Calculated properties

With PBEsol, we obtain for a (100) film of BiAlO3 (about 8 Å thick (on the ordered crystal's own axes)) an ionization energy of 5.62 eV.